formula & symmetry & functional & excess enthalpy over a mechanical mixture of C2/m Si3Ge and C2/m Sn3Ge [meV per atom] \\
\hline
ordered Sn0.25Si0.5Ge0.25 & Cm, #8 & HISS & 66.32 \\